Calculations on the aqueous cleavage of the Si-H bond of SiH(SiH3)2-H (a cluster model of silicon) by water (helped by H3PO4) (3 further explicit waters, etchant at 1 mol/L, direct path with no adduct) with PBE0-D3(BJ)/SMD//B3LYP-D4 (remark: this method missed its lab check) yield a G(reactant complex) − G(separated reactants) at 25 °C of 25.8 kJ/mol, a free energy change at 25 °C from the separate reactants to the transition state for Si-O bond making, Si-H bond breaking and 4 H transfers of 122.1 kJ/mol and a Gibbs free energy of the product complex relative to the separated reactants at 25 °C of -8.2 kJ/mol.

With PBE0-D3(BJ)/SMD//B3LYP-D4, we obtain for the aqueous cleavage of the Si-C bond of Si(OH)3-CH2SiH3 (a cluster model of SiC or SiCO) by HF (no further explicit waters, etchant at 1 mol/L, associative path) (remark: this method missed its lab check) a G(reactant complex) − G(separated reactants) at 25 °C of 1.2 kJ/mol, a Gibbs free energy of the first transition state (Si-F bond formation and H transfer) relative to the separated reactants at 25 °C of 100.1 kJ/mol, a ΔG of the adduct intermediate with respect to the separate reactants at 25 °C of 55.6 kJ/mol, a Gibbs energy of the Si–C cleavage/H-transfer transition state (TS2) at 25 °C measured from the reactants at infinite separation of 151.3 kJ/mol and a Gibbs free energy of the product complex relative to the separated reactants at 25 °C of -96.1 kJ/mol.

With PBE0-D3(BJ)/SMD//B3LYP-D4, we obtain for the aqueous cleavage of the Si-N bond of Si(NHSiH3)3-NH2 (a cluster model of silicon nitride) by water (helped by NH3) (3 further explicit waters, etchant at 1 mol/L, associative path) (remark: this method missed its lab check) a G(reactant complex) − G(separated reactants) at 25 °C of 16.7 kJ/mol, a Gibbs free energy of the first transition state (Si-O bond formation and H transfer) relative to the separated reactants at 25 °C of 61.3 kJ/mol, a G_rel of the 1st intermediate (adduct, T = 25 °C, referenced to separated reactants) of 59.5 kJ/mol, a TS2 free energy referenced to the free reactants (H-transfer step, T = 25 °C) of 55.8 kJ/mol, a Gibbs free energy of the second intermediate (adduct) relative to the separated reactants at 25 °C of 10.5 kJ/mol and a Gibbs free energy of the product complex relative to the separated reactants at 25 °C of -29.9 kJ/mol.

Calculations on the aqueous cleavage of the Y-O bond of Y(OH)F(H2O)-OY(OH)2(H2O) (a cluster model of Y2O3) by acid hydrolysis with H3O⁺ (3 further explicit waters, etchant at 1 mol/L, hydrolysis) with ωB97M-V/SMD//B3LYP-D4 (remark: this method missed its lab check; includes the metal's uptake of water; the metal may hold too few waters; forms with a further bridge, which can be much lower, were left out) yield a G(reactant complex) − G(separated reactants) at 25 °C of -114.3 kJ/mol, a free energy barrier to Y–O bond breaking measured from the isolated reactants at 25 °C of -70.4 kJ/mol and a Gibbs free energy of the product complex relative to the separated reactants at 25 °C of -82.2 kJ/mol.